First-principles data

Cs2CaCl3F (Immm, #71); r²SCAN+rVV10; effective mass of electrons: 0.44 m_e
Na4BaSb2 (R-3m, #166); r²SCAN+rVV10; Sb quadrupolar coupling magnitude: 33.3 MHz; highest pure quadrupole resonance frequency of antimony: 10.0 MHz